When La2Al3Ge4 (space group Cmce) is calculated with r²SCAN, the ε2 at 0.5 eV excluding the intraband (Drude) term is 37, the ε2 at 0.75 eV excluding the intraband (Drude) term is 32, the ε2 at 1 eV excluding the intraband (Drude) term is 41, the ε2 at 1.25 eV excluding the intraband (Drude) term is 44, the ε2 at 1.5 eV excluding the intraband (Drude) term is 41 and the ε2 at 2 eV excluding the intraband (Drude) term is 33.
We ran r²SCAN on Ca2IrPd3Ga4 (space group P-4m2) and found that its ε2 at 0.5 eV excluding the intraband (Drude) term is 106, its ε2 at 0.75 eV excluding the intraband (Drude) term is 76, its ε2 at 1 eV excluding the intraband (Drude) term is 33, its ε2 at 1.25 eV excluding the intraband (Drude) term is 31, its ε2 at 1.5 eV excluding the intraband (Drude) term is 21 and its ε2 at 2 eV excluding the intraband (Drude) term is 16.
We ran r²SCAN on LiCaPt2Si2 (space group P-3m1) and found that its ε2 at 3 eV excluding the intraband (Drude) term is 7.1 and its ε2 at 5 eV excluding the intraband (Drude) term is 5.2.
We ran r²SCAN on BaLa2Mg9 (space group R-3m) and found that its ε2 at 0.5 eV excluding the intraband (Drude) term is 98, its ε2 at 0.75 eV excluding the intraband (Drude) term is 57, its ε2 at 1 eV excluding the intraband (Drude) term is 30, its ε2 at 1.25 eV excluding the intraband (Drude) term is 22, its ε2 at 1.5 eV excluding the intraband (Drude) term is 24 and its ε2 at 2 eV excluding the intraband (Drude) term is 16.
We ran r²SCAN on LaMgCu2 (space group R-3m) and found that its ε2 at 0.5 eV excluding the intraband (Drude) term is 34, its ε2 at 0.75 eV excluding the intraband (Drude) term is 35, its ε2 at 1 eV excluding the intraband (Drude) term is 25, its ε2 at 1.25 eV excluding the intraband (Drude) term is 24, its ε2 at 1.5 eV excluding the intraband (Drude) term is 20 and its ε2 at 2 eV excluding the intraband (Drude) term is 15.
When BaIr2As2 (space group C2/c) is calculated with r²SCAN, the ε2 at 3 eV excluding the intraband (Drude) term is 11 and the ε2 at 5 eV excluding the intraband (Drude) term is 8.1.
When Ti5BBi3 (space group P63/mcm) is calculated with r²SCAN, the ε2 at 3 eV excluding the intraband (Drude) term is 15 and the ε2 at 5 eV excluding the intraband (Drude) term is 13.
We ran r²SCAN on Mg3RhAu2Ga3 (space group P-62m) and found that its ε2 at 0.5 eV excluding the intraband (Drude) term is 97, its ε2 at 0.75 eV excluding the intraband (Drude) term is 43, its ε2 at 1 eV excluding the intraband (Drude) term is 44, its ε2 at 1.25 eV excluding the intraband (Drude) term is 34, its ε2 at 1.5 eV excluding the intraband (Drude) term is 28 and its ε2 at 2 eV excluding the intraband (Drude) term is 17.
When Ti4Ta2Si3C3 (space group C2/c) is calculated with r²SCAN, the ε2 at 3 eV excluding the intraband (Drude) term is 15 and the ε2 at 5 eV excluding the intraband (Drude) term is 12.
When Li2MgPb (space group Fm-3m) is calculated with r²SCAN, the ε2 at 0.5 eV excluding the intraband (Drude) term is 14, the ε2 at 0.75 eV excluding the intraband (Drude) term is 6.6, the ε2 at 1 eV excluding the intraband (Drude) term is 4.7, the ε2 at 1.25 eV excluding the intraband (Drude) term is 1.8, the ε2 at 1.5 eV excluding the intraband (Drude) term is 2.5 and the ε2 at 2 eV excluding the intraband (Drude) term is 36.
When Zr3GaO (space group Cmcm) is calculated with r²SCAN, the ε2 at 0.5 eV excluding the intraband (Drude) term is 57, the ε2 at 0.75 eV excluding the intraband (Drude) term is 36, the ε2 at 1 eV excluding the intraband (Drude) term is 29, the ε2 at 1.25 eV excluding the intraband (Drude) term is 22, the ε2 at 1.5 eV excluding the intraband (Drude) term is 18 and the ε2 at 2 eV excluding the intraband (Drude) term is 17.
We ran r²SCAN on Ti4AgN2 (space group Cmcm) and found that its ε2 at 0.5 eV excluding the intraband (Drude) term is 53, its ε2 at 0.75 eV excluding the intraband (Drude) term is 53, its ε2 at 1 eV excluding the intraband (Drude) term is 42, its ε2 at 1.25 eV excluding the intraband (Drude) term is 32, its ε2 at 1.5 eV excluding the intraband (Drude) term is 25 and its ε2 at 2 eV excluding the intraband (Drude) term is 18.